First-principles data

r²SCAN+rVV10 predicts that a-Hf<sub>13.6</sub>Nb<sub>11.3</sub>La<sub>5.8</sub>Si<sub>1.6</sub>O<sub>67.6</sub> (remark: a learned potential made the glass; this method failed its lab check; its conductivities tend to be low) has a vibrational thermal conductivity at 600 K in the Allen–Feldman model of 0.880 W/(m·K). r²SCAN+rVV10 gives amorphous germanium niobium silicon oxide (Ge0.44Nb0.32Si0.24O2.16) (remark: a learned potential made the glass; the cells have voids; this method failed its lab check; its conductivities tend to be low) a vibrational thermal conductivity at 100 K in the Allen–Feldman model of 0.360 W/(m·K), a vibrational thermal conductivity at 150 K in the Allen–Feldman model of 0.460 W/(m·K), a vibrational thermal conductivity at 200 K in the Allen–Feldman model of 0.525 W/(m·K), a vibrational thermal conductivity at 250 K in the Allen–Feldman model of 0.571 W/(m·K), a vibrational thermal conductivity at 400 K in the Allen–Feldman model of 0.653 W/(m·K) and a vibrational thermal conductivity at 500 K in the Allen–Feldman model of 0.682 W/(m·K). r²SCAN+rVV10 predicts that amorphous Si71Ge15Al14 oxide (remark: a learned potential made the glass; this method failed its lab check; its conductivities tend to be low) has a vibrational thermal conductivity at 600 K in the Allen–Feldman model of 0.966 W/(m·K). r²SCAN+rVV10 gives amorphous zirconium yttrium tantalum oxide (Zr0.59Y0.31Ta0.1O1.895) (remark: a learned potential made the glass; this method failed its lab check; its conductivities tend to be low) a vibrational thermal conductivity at 600 K in the Allen–Feldman model of 1.12 W/(m·K). r²SCAN+rVV10 predicts that amorphous (Al0.59La0.41)2O3 (remark: a learned potential made the glass; this method failed its lab check; its conductivities tend to be low) has a vibrational thermal conductivity at 100 K in the Allen–Feldman model of 0.393 W/(m·K), a vibrational thermal conductivity at 150 K in the Allen–Feldman model of 0.557 W/(m·K), a vibrational thermal conductivity at 200 K in the Allen–Feldman model of 0.676 W/(m·K), a vibrational thermal conductivity at 250 K in the Allen–Feldman model of 0.761 W/(m·K), a vibrational thermal conductivity at 400 K in the Allen–Feldman model of 0.898 W/(m·K) and a vibrational thermal conductivity at 500 K in the Allen–Feldman model of 0.941 W/(m·K). r²SCAN+rVV10 gives amorphous Se-Ge (18 at.% Ge, balance Se) (remark: a learned potential made the glass; this method failed its lab check; its conductivities tend to be low) a vibrational thermal conductivity at 600 K in the Allen–Feldman model of 0.134 W/(m·K). r²SCAN+rVV10 gives amorphous Se-Ge-Ga (20 at.% Ge and 5 at.% Ga, balance Se) (remark: a learned potential made the glass; this method failed its lab check; its conductivities tend to be low) a vibrational thermal conductivity at 100 K in the Allen–Feldman model of 0.128 W/(m·K), a vibrational thermal conductivity at 150 K in the Allen–Feldman model of 0.136 W/(m·K), a vibrational thermal conductivity at 200 K in the Allen–Feldman model of 0.140 W/(m·K), a vibrational thermal conductivity at 250 K in the Allen–Feldman model of 0.142 W/(m·K), a vibrational thermal conductivity at 400 K in the Allen–Feldman model of 0.144 W/(m·K) and a vibrational thermal conductivity at 500 K in the Allen–Feldman model of 0.145 W/(m·K). r²SCAN+rVV10 predicts that amorphous Sn63In37 oxide (remark: a learned potential made the glass; this method failed its lab check; its conductivities tend to be low) has a vibrational thermal conductivity at 100 K in the Allen–Feldman model of 0.442 W/(m·K), a vibrational thermal conductivity at 150 K in the Allen–Feldman model of 0.588 W/(m·K), a vibrational thermal conductivity at 200 K in the Allen–Feldman model of 0.691 W/(m·K), a vibrational thermal conductivity at 250 K in the Allen–Feldman model of 0.763 W/(m·K), a vibrational thermal conductivity at 400 K in the Allen–Feldman model of 0.875 W/(m·K) and a vibrational thermal conductivity at 500 K in the Allen–Feldman model of 0.909 W/(m·K). r²SCAN+rVV10 predicts that amorphous zirconium strontium aluminum oxide (Zr0.66Sr0.18Al0.16O1.74) (remark: a learned potential made the glass; this method failed its lab check; its conductivities tend to be low) has a vibrational thermal conductivity at 600 K in the Allen–Feldman model of 1.05 W/(m·K). r²SCAN+rVV10 predicts that amorphous hafnium yttrium oxide (Hf0.6Y0.4O1.8) (remark: a learned potential made the glass; this method failed its lab check; its conductivities tend to be low) has a vibrational thermal conductivity at 100 K in the Allen–Feldman model of 0.439 W/(m·K), a vibrational thermal conductivity at 150 K in the Allen–Feldman model of 0.600 W/(m·K), a vibrational thermal conductivity at 200 K in the Allen–Feldman model of 0.717 W/(m·K), a vibrational thermal conductivity at 250 K in the Allen–Feldman model of 0.799 W/(m·K), a vibrational thermal conductivity at 400 K in the Allen–Feldman model of 0.926 W/(m·K) and a vibrational thermal conductivity at 500 K in the Allen–Feldman model of 0.964 W/(m·K). r²SCAN+rVV10 gives amorphous Sb24S50Te26 (remark: a learned potential made the glass; this method failed its lab check; its conductivities tend to be low) a vibrational thermal conductivity at 600 K in the Allen–Feldman model of 0.175 W/(m·K). r²SCAN+rVV10 gives amorphous hafnium silicon aluminum oxide (Hf0.66Si0.25Al0.09O1.955) (remark: a learned potential made the glass; this method failed its lab check; its conductivities tend to be low) a vibrational thermal conductivity at 100 K in the Allen–Feldman model of 0.352 W/(m·K), a vibrational thermal conductivity at 150 K in the Allen–Feldman model of 0.485 W/(m·K), a vibrational thermal conductivity at 200 K in the Allen–Feldman model of 0.588 W/(m·K), a vibrational thermal conductivity at 250 K in the Allen–Feldman model of 0.664 W/(m·K), a vibrational thermal conductivity at 400 K in the Allen–Feldman model of 0.795 W/(m·K) and a vibrational thermal conductivity at 500 K in the Allen–Feldman model of 0.839 W/(m·K). r²SCAN+rVV10 gives amorphous (Hf0.52Ti0.26Zr0.22)O2 (remark: a learned potential made the glass; this method failed its lab check; its conductivities tend to be low) a vibrational thermal conductivity at 100 K in the Allen–Feldman model of 0.410 W/(m·K), a vibrational thermal conductivity at 150 K in the Allen–Feldman model of 0.588 W/(m·K), a vibrational thermal conductivity at 200 K in the Allen–Feldman model of 0.725 W/(m·K), a vibrational thermal conductivity at 250 K in the Allen–Feldman model of 0.827 W/(m·K), a vibrational thermal conductivity at 400 K in the Allen–Feldman model of 0.993 W/(m·K) and a vibrational thermal conductivity at 500 K in the Allen–Feldman model of 1.04 W/(m·K). r²SCAN+rVV10 gives amorphous IGO (In:Ga = 74:26) (remark: a learned potential made the glass; this method failed its lab check; its conductivities tend to be low) a vibrational thermal conductivity at 600 K in the Allen–Feldman model of 0.896 W/(m·K). r²SCAN+rVV10 predicts that amorphous zinc gallium oxide (Zn0.54Ga0.46O1.23) (remark: a learned potential made the glass; this method failed its lab check; its conductivities tend to be low) has a vibrational thermal conductivity at 600 K in the Allen–Feldman model of 0.861 W/(m·K). r²SCAN+rVV10 gives amorphous Al23.5Y20.8O34N21.7 (remark: a learned potential made the glass; this method failed its lab check; its conductivities tend to be low) a vibrational thermal conductivity at 100 K in the Allen–Feldman model of 0.419 W/(m·K), a vibrational thermal conductivity at 150 K in the Allen–Feldman model of 0.604 W/(m·K), a vibrational thermal conductivity at 200 K in the Allen–Feldman model of 0.741 W/(m·K), a vibrational thermal conductivity at 250 K in the Allen–Feldman model of 0.839 W/(m·K), a vibrational thermal conductivity at 400 K in the Allen–Feldman model of 0.999 W/(m·K) and a vibrational thermal conductivity at 500 K in the Allen–Feldman model of 1.05 W/(m·K).